First-principles data

Ta2CrWN4 in Pm by PET-OMat-S (machine-learned potential) => mean atomic volume 10.2 Å^3/atom
trigonal TaMoCN in P3m1, no. 156 by GGA-PBEsol => mean atomic volume 10.5 Å^3/atom